compound  symmetry  method  peak thermoelectric power factor (PF) for electrons at 300 K with a constant relaxation time of 10 fs [μW/(cm K²)]  n-type PF_max (best axis, 300 K, τ = 10 fs) [μW/(cm K²)]  p-type power factor maximised over carrier concentration at 300 K for a 10 fs scattering time [μW/(cm K²)]  best-axis power factor S²σ at optimal hole doping at 300 K for a relaxation time of 10 fs [μW/(cm K²)]  undoped Seebeck coefficient at 300 K [μV K⁻¹]  inertial (conductivity) effective mass at 300 K with 10²⁰ electrons/cm³ [mₑ]
Si7C  P-43m  Boltzmann transport at a constant relaxation time (r2SCAN's bands fitted to HSE06's, with spin-orbit coupling)  1.9  1.9  12.5  12.5  -44  0.29
cubic antiperovskite Ba3SnO  -  Boltzmann transport at a constant relaxation time (r2SCAN's bands fitted to HSE06's, with spin-orbit coupling)  7.0  7.0  5.8  5.8  -1  0.28